Simulation summary

r2SCAN with semicore states predicts that a Ga atom (bonded to 4 O at 1.80 to 1.89 Å) in amorphous InGaZnO4 (cooled at 3 K/ps) (defect-free, quenched sample 6) (remark: such values missed their lab check; a learned potential made the glass) has a ⁷¹Ga QCC (C_Q) of 24.0 MHz. r2SCAN with semicore states gives a Ga atom (bonded to 4 O at 1.82 to 1.87 Å) in amorphous In-Ga oxide (In:Ga = 1:2) (defect-free, quenched sample 7) (remark: such values missed their lab check; a learned potential made the glass) a ⁷¹Ga QCC (C_Q) of 19.3 MHz. HSE06 on r2SCAN geometries gives a Ga atom (bonded to 4 O; 3.27 Å from the defect) at an O vacancy holding one H (charge -1; as H on metal; the missing O was bonded to 4 In; nearest metals In at 2.0 Å, In at 2.2 Å, In at 2.4 Å, In at 2.6 Å and Ga at 3.4 Å) in a-In-Ga-O (cation ratio In:Ga = 2:1) (remark: such values missed their lab check; a learned potential made the glass; it may ionize in a larger cell; metals trap two of the electrons, and in HSE06 such forms are almost never as stable as charge +1; includes a lasting rearrangement of the glass) a ⁷¹Ga QCC (C_Q) of 22.9 MHz. HSE06 on r2SCAN geometries predicts that a Ga atom (with a share of the trapped electrons; neighbours O at 1.83, 1.91 and 1.91 Å; nearest metal Ga at 2.52 Å; 1.5 Å from the defect) at an O vacancy with one H 2.8 Å away (charge -1; as H on metal; the missing O was bonded to 3 Ga; the metals nearest to the vacant site are Ga at 1.5 Å, Ga at 1.6 Å, Ga at 2.5 Å, Zn at 3.3 Å and Zn at 3.7 Å) in a-Ga-Zn-O (cation ratio Ga:Zn = 1:2) (remark: such values missed their lab check; a learned potential made the glass; metals trap two of the electrons, and in HSE06 such forms are almost never as stable as charge +1) has a ⁷¹Ga QCC (C_Q) of -27.0 MHz and an EFG asymmetry parameter η of 0.74. r²SCAN gives a Ga atom (with a share of the trapped electrons; neighbours O at 1.94, 1.95 and 1.95 Å; nearest metal Zn at 2.35 Å; 2.52 Å from the defect) at interstitial H (charge -1; as a hydroxyl; nearest metals Ga at 2.5 Å, Zn at 2.6 Å, Zn at 2.7 Å, Ga at 2.7 Å and Ga at 3.6 Å) in a-Ga-Zn-O (cation ratio Ga:Zn = 1:1) (remark: such values missed their lab check; a learned potential made the glass; metals trap two of the electrons; includes a lasting rearrangement of the glass) a ⁷¹Ga QCC (C_Q) of -35.0 MHz and an EFG asymmetry parameter η of 0.27. LAK on r2SCAN geometries gives a Ga atom (bonded to 4 O at 1.84 to 1.96 Å) in a-In-Ga-O (cation ratio In:Ga = 1:5) (defect-free, quenched sample 6) (remark: such values missed their lab check; a learned potential made the glass) a ⁷¹Ga QCC (C_Q) of -28.6 MHz. LAK on r2SCAN geometries predicts that a Ga atom (bonded to 4 O at 1.81 to 1.90 Å) (the lower in coupling of 2 such) in amorphous Ga-Zn oxide (Ga:Zn = 5:1) (defect-free, quenched sample 7) (remark: such values missed their lab check; a learned potential made the glass) has a ⁷¹Ga QCC (C_Q) of -17.0 MHz. r2SCAN with semicore states predicts that a Ga atom (bonded to 4 O at 1.80 to 1.87 Å) (the lower in coupling of 2 such) in amorphous indium gallium zinc oxide with an atomic ratio of In:Ga:Zn = 1:4:1 (defect-free, quenched sample 6) (remark: such values missed their lab check; a learned potential made the glass; the sign means little, as η is near 1) has a ⁷¹Ga QCC (C_Q) of 17.3 MHz. r2SCAN with semicore states predicts that a Ga atom (bonded to 4 O at 1.80 to 1.90 Å) in amorphous In-Ga-Zn oxide (In:Ga:Zn = 2:1:1) (defect-free, quenched sample 8) (remark: such values missed their lab check; a learned potential made the glass) has a ⁷¹Ga QCC (C_Q) of 24.7 MHz. r²SCAN gives a Ga atom (neighbours O at 1.82, 1.88 and 1.92 Å; H at 1.54 Å; nearest metal Ga at 3.15 Å; 1.54 Å from the defect) at an O vacancy holding one H (charge -1; as H on metal; the missing O was bonded to 3 Ga; nearest metals Ga at 1.7 Å, Ga at 1.9 Å, Ga at 2.1 Å, Ga at 3.1 Å and Ga at 3.3 Å) in amorphous Ga2O3 (remark: such values missed their lab check; a learned potential made the glass; metals trap two of the electrons; includes a lasting rearrangement of the glass) a ⁷¹Ga QCC (C_Q) of -26.3 MHz and an EFG asymmetry parameter η of 0.60. r2SCAN with semicore states predicts that a Ga atom (bonded to 4 O at 1.81 to 1.95 Å) in a-Ga-Zn-O (cation ratio Ga:Zn = 2:1) (defect-free, quenched sample 6) (remark: such values missed their lab check; a learned potential made the glass) has a ⁷¹Ga QCC (C_Q) of 24.8 MHz. r²SCAN gives a Ga atom (bonded to 4 O; 3.18 Å from the defect) at an O vacancy (charge 0; the missing O was bonded to 2 Ga and 1 Zn; nearest metals Ga at 0.9 Å, Ga at 2.0 Å, Zn at 2.2 Å, Zn at 2.9 Å and Ga at 3.2 Å) in amorphous indium gallium zinc oxide with an atomic ratio of In:Ga:Zn = 2:3:1 (remark: such values missed their lab check; a learned potential made the glass; includes a lasting rearrangement of the glass) a ⁷¹Ga QCC (C_Q) of 15.6 MHz and an EFG asymmetry parameter η of 0.09. HSE06 on r2SCAN geometries gives a Ga atom (bonded to 5 O; 2.39 Å from the defect) at interstitial H (charge +1; as a hydroxyl; nearest metals Zn at 2.4 Å, Ga at 2.4 Å, Zn at 2.6 Å, In at 2.7 Å and Ga at 2.8 Å) in amorphous indium gallium zinc oxide with an atomic ratio of In:Ga:Zn = 1:1:4 (remark: such values missed their lab check; a learned potential made the glass; includes a lasting rearrangement of the glass) a ⁷¹Ga QCC (C_Q) of 9.2 MHz. HSE06 on r2SCAN geometries gives a Ga atom (bonded to 4 O; to 5 O without the defect; 3.95 Å from the defect) at interstitial H (charge -1; as a hydroxyl; nearest metals Ga at 2.3 Å, Ga at 2.6 Å, In at 2.6 Å, Ga at 2.7 Å and In at 2.7 Å) in amorphous In-Ga oxide (In:Ga = 1:1) (remark: such values missed their lab check; a learned potential made the glass; metals trap two of the electrons, and in HSE06 such forms are almost never as stable as charge +1; includes a lasting rearrangement of the glass) a ⁷¹Ga QCC (C_Q) of -21.2 MHz. r²SCAN predicts that a Ga atom (with a share of the trapped electrons; neighbours O at 1.88, 1.90 and 1.91 Å; nearest metal In at 2.68 Å; 1.76 Å from the defect) at an O vacancy (charge 0; the missing O was bonded to 1 In, 2 Ga and 1 Zn; nearest metals Ga at 1.8 Å, In at 1.8 Å, Zn at 2.5 Å, Ga at 2.5 Å and Ga at 3.5 Å) in amorphous indium gallium zinc oxide with an atomic ratio of In:Ga:Zn = 3:2:1 (remark: such values missed their lab check; a learned potential made the glass) has a ⁷¹Ga QCC (C_Q) of -14.4 MHz and an EFG asymmetry parameter η of 0.39. LAK on r2SCAN geometries gives a Ga atom (bonded to 4 O at 1.83 to 1.90 Å) in amorphous indium gallium zinc oxide with an atomic ratio of In:Ga:Zn = 1:2:1 (defect-free, quenched sample 6) (remark: such values missed their lab check; a learned potential made the glass) a ⁷¹Ga QCC (C_Q) of 14.4 MHz.